Simulation summary

Within r²SCAN, interstitial Mn (Mn_{i}) diffusion in zinc-blende GaAs (path: the lowest for long-range travel, charge +2) (remark: this method missed its lab check) is found to have an activation energy for migration under hydrostatic strain, volume change -1.5% of 0.730 eV, an activation energy for migration under hydrostatic strain, volume change +1.5% of 0.679 eV, an activation energy for migration in the most favorable orientation, (001) biaxial strain of -2% of 0.740 eV, an activation energy for migration in the most favorable orientation, (001) biaxial strain of +2% of 0.663 eV, a lowest migration barrier over all orientations with uniaxial stress along [110] giving -1% strain of 0.705 eV and a lowest migration barrier over all orientations with uniaxial stress along [110] giving +1% strain of 0.688 eV.

Within scalar-relativistic MP2, the potassium–osmium neutral-atom pair in isolation (lowest-energy state found, zero impact parameter, as a function of c.m. collision energy) (remark: not checked against measurements) is found to have a distance of closest approach at 300 eV of 0.842 Å and a distance of closest approach at 1000 eV of 0.612 Å.

Within r²SCAN on r²SCAN+rVV10 geometries, the reaction B-N + NH3 → B-NH2 + H-N of one molecule with one B-N bond in sp²-bonded amorphous BN (for one 1.48 Å B–N bond chosen for its low-energy transition state, attacked B coordinated by 3 N, leaving N by 3 B, B–N–B angles 102° and 143° to that bond) (remark: the same calculation in r2SCAN+rVV10 missed its lab check on reaction energies; the glass is a bond-switching model; other bonds change too) is found to have an energy of reaction from the separated gas molecule and glass, negative when energetically favored of -2.29 eV.

the 8-cation-layer CeO2(110) slab (fluorite, Fm-3m) in vacuum (NH3 coverage of 1 per 42 Å² on each side) was studied in r²SCAN on r²SCAN+rVV10 geometries (remark: not checked against measurements; sensitive to the arrangement of H), where its absolute value of the vacuum-level discontinuity across the film equals 0.00 eV.

an O vacancy near the interface of orthorhombic Hf0.5Zr0.5O2(100) on amorphous SiO2 (0.3 Å into the orthorhombic Hf0.5Zr0.5O2 from interface 1) was studied in HISS (remark: one site in one model; shallow levels aren't counted), where its most stable charge state for EF at the valence band maximum of orthorhombic Hf0.5Zr0.5O2 equals 2 e and its stable charge state with the Fermi level at the CBM of orthorhombic Hf0.5Zr0.5O2 equals -2 e.

the second transition state in the aqueous cleavage of the Si-Si bond of SiF-Si across the dimer of a nine-atom cage cut from Si(100) and capped with H (a cluster model of silicon) by HF2⁻ (3 further explicit waters, etchant at 1 mol/L, associative path; at this point: Si-Si breaks) was studied in B3LYP-D4/C-PCM, where its length of the Si–Si bond to the leaving group equals 3.309 Å and its magnitude of the imaginary wavenumber equals 33 cm⁻¹.

Within ωB97M-V/C-PCM//B3LYP-D4, the aqueous cleavage of the As-O bond of As(OH)2-OAs(OH)2 (a cluster model of the native oxide of a III-V compound of As) by water (+3 explicit H2O, pure H2O, associative) (remark: this method missed its lab check; the change with temperature is unreliable) is found to have a log10 of the Eyring rate constant per bond (s⁻¹) in pure water at 80 °C of -1.5 and a log10 of the Eyring rate constant per bond (s⁻¹) in pure water at 160 °C of -0.2.

Within CCSD(T)//ωB97X-D3(BJ), the gas-phase dissociative ionization e⁻ + TiOBr2 → TiOBr⁺ + Br + 2 e⁻ (remark: not checked against measurements; some of this molecule's thresholds have a large triples correction) is found to have an Eth (thermochemical, 0 K) of 11.86 eV.

The band of the torsion of CH3 bonded to three Ru (one mode per cell) at the reacting site before the step Me* + H* → CH4 (earlier: CH4 dissociates at a bond to H) on adsorbate-free Ru(0001) (1.0 nm² supercell) was studied in r²SCAN+rVV10 (remark: such values missed their lab check in r2SCAN+rVV10), where its ω_harm equals 482 cm⁻¹ and its harmonic freq. (deuterated, H → D) equals 343 cm⁻¹.

the reaction Ni(acac)2* → Ni(acac)* + acac* on Al/Ni-terminated NiAl(110) (acac: acetylacetonate) was studied in r²SCAN+rVV10//rev-vdW-DF2 (remark: the same calculation in rev-vdW-DF2 missed its lab check; no saddle was found on the path), where its energy of the highest point on the proposed path relative to the adsorbed reactant equals 0.33 eV and its top of the proposed energy profile, with the gas-phase reactant as the zero of energy equals -2.02 eV.

Within PBEsol on r²SCAN geometries, P substituting for Ta in amorphous TaN (arithmetic mean over sites) (remark: not checked against measurements; a learned potential made the glass; some hops don't start from their lowest state; some hops differ from the host atom's; sites were chosen for an easy hop of the host's atom) is found to have a binding energy to a neighboring Ta vacancy (positive = attractive) of 0.19 eV and an activation energy of the vacancy hop relative to that of Ta itself (difference in barriers minus vacancy binding) of -1.33 eV.

Within r²SCAN-D4/SMD//B3LYP-D4, the aqueous cleavage of the Si-Cl bond of Si(OSiH3)2(OH)-Cl (a cluster model of SiO2 with leftover Cl) by water (helped by HF) (3 further explicit waters, etchant at 1 mol/L, associative path) (remark: this method missed its lab check) is found to have a Gibbs free energy barrier at 25 °C (largest rise from the reactants or any preceding minimum) of 43.4 kJ/mol and a log10 of the Eyring rate constant per bond (s⁻¹) at 25 °C and 1 M etchant of 5.2.

Within r²SCAN+rVV10, a free-standing (112) film of 6 cation layers cut from anatase (I41/amd) TiO2 (in-plane lattice relaxed, with areas as cut, bare) (remark: not checked against measurements) is found to have an average Bader charge per cation in cation layer 1 from each surface, both sides averaged of 2.25 e, an average Bader charge per cation in cation layer 2 from each surface, both sides averaged of 2.35 e and an average Bader charge per cation in cation layer 3 from each surface, both sides averaged of 2.35 e.

Within HSE06, hexagonal Zr-Ni-Al compound ZrNiAl (P-62m) (relaxed using the r2SCAN functional) is found to have a ρ₀λ product along a (constant mean free path approximation) of 137 ×10⁻¹⁶ Ω m², a ρλ along the c axis at constant λ of 9.35 ×10⁻¹⁶ Ω m² and a ratio λ/⟨σ⟩ of mean free path to direction-averaged conductivity (constant λ) of 24.7 ×10⁻¹⁶ Ω m².

the surface step H2O* + I* → HI* + OH* on the (110) face of tungsten was studied in r²SCAN+rVV10//rev-vdW-DF2 (remark: the same calculation in rev-vdW-DF2 missed its lab check), where its activation barrier from reactants adsorbed at infinite separation equals 1.30 eV.

The etch step (*Si)2(*SiH)Si(NH2) + HCl(g) → (*Si)2SiCl(NH2) + *SiH2 (HCl breaking the Si-Si dimer bond) on Si(100)-(2×1) surface with one NH2 and one H per dimer (all NH2 on the same side of the dimer row) (1.18 nm² supercell) was studied in HSE06-D3(BJ)//r²SCAN+rVV10 (remark: its k-points omit Γ, so the gap may be too wide), where its calculated band gap of the thin slab before the reaction step, including surface states equals 1.96 eV, its highest occupied level of the slab relative to the vacuum level before reaction equals -4.82 eV, its energy of the lowest unoccupied state of the initial slab, referenced to vacuum equals -2.86 eV, its calculated Eg of the thin slab at the TS, surface states included equals 2.05 eV and its calculated gap between the highest occupied and lowest unoccupied levels of the thin slab with adsorbed products, including surface states equals 2.06 eV.

an isolated pair of neutral He and Y atoms (lowest electronic state found, relative to the separate atoms) was studied in scalar-relativistic ωB97M-V (remark: not checked against measurements), where its interaction energy at a separation of 0.7 Å equals 77.55 eV, its interaction energy at a separation of 0.8 Å equals 50.49 eV, its interaction energy at a separation of 0.9 Å equals 33.99 eV, its interaction energy at a separation of 1 Å equals 23.23 eV, its interaction energy at a separation of 1.1 Å equals 15.90 eV and its interaction energy at a separation of 1.2 Å equals 10.82 eV.

Within PBEsol on r²SCAN+rVV10 geometries, perovskite SrTiO3 with 2 interstitial H and 1 Sr vacancy in 4 formula units (lowest arrangement found, stress-free, space group Cm, pseudocubic axes a ≤ b ≤ c) (remark: this method missed its lab check) is found to have a clamped-ion permittivity ε∞,a of 5.89, a high-frequency dielectric constant along b of 5.44 and an optical dielectric constant along the c axis of 4.99.

Within HSE06 on r²SCAN geometries, a Ga atom (bonded to 4 O; 3.89 Å from the defect) (the lower in coupling of 2 such) at an O vacancy holding two H (charge 0; as two H on metals; the missing O was bonded to 4 In; nearest metals In at 1.9 Å, In at 2.2 Å, In at 2.4 Å, In at 2.4 Å and Ga at 3.4 Å) in amorphous indium gallium zinc oxide with an atomic ratio of In:Ga:Zn = 3:1:2 (remark: such values missed their lab check; a learned potential made the glass) is found to have a gallium-71 quadrupolar coupling C_Q of -13.4 MHz.

Within HSE06, the Vac_{Mg}–Vac_{O} complex in rock-salt MgO (charge +1, spin 1/2, about C4v symmetry, nucleus: Mg with 6 O at 2.00 to 2.24 Å, 2.24 Å from the atom with the most spin) (remark: the isotropic part lacks core polarization) is found to have a smallest-magnitude principal value of the ²⁵Mg hyperfine tensor of 3.94 MHz, a ²⁵Mg HFC principal component Aii (middle in magnitude) of 6.41 MHz and a magnesium-25 hyperfine interaction along the principal axis of strongest coupling of 6.41 MHz.

Within transition-state theory on optB88-vdW//r²SCAN+rVV10, MoCl5 adsorbed on a full inhibitor layer of acetylacetone (enol) (bound by Hacac + OH* → C5H7O2* + H2O; 2.8 per nm²), less one molecule per cell, on Cu2O(100) with 5.6 bridging OH per nm² (a model of copper's native oxide) (1.43 nm² cell, gas at 10 Pa) (remark: not checked against measurements; with estimated vibrations) is found to have a log10 of the equilibrium site occupancy (fraction of sites) by the intact molecule at 400 °C, neglecting reactions of 0.0.

Within GGA-PBEsol, the polar Pca2₁ phase of HfO2 with 25 cat.% Ti (relaxed lattice parameters and positions (zero stress), one Hf24Ti8O64 SQS, no configurational averaging) is found to have a mean static relative permittivity at constant strain of 31.7, an εaa(0) at fixed strain, a being the long axis of 27.1, a κ along b (static, fixed strain) of 36.6 and a static dielectric constant along the polar c axis at fixed strain of 31.3.

Within rev-vdW-DF2, one zinc atom on free-standing monolayer 1H-TaS2 with one tantalum vacancy (at the highest point of the minimum-energy path through the sheet) is found to have an absolute out-of-plane displacement from the sheet mid-plane of 0.84 Å, a Bader charge on the Zn atom of 0.78 e, a m_Hirshfeld(Zn) of 0.01 Bohr magnetons, a N↑ − N↓ of 0.24 Bohr magnetons, a nearest-neighbor Zn–S distance of 2.26 Å and a nearest-neighbor Zn–Ta distance of 3.04 Å.

Within PBE0-D3(BJ)//ωB97X-D3(BJ), the gas-phase ion-pair formation e⁻ + WO2F → WOF⁺ + O⁻ + e⁻ (remark: not checked against measurements) is found to have an Eth (thermochemical, 0 K) of 14.42 eV.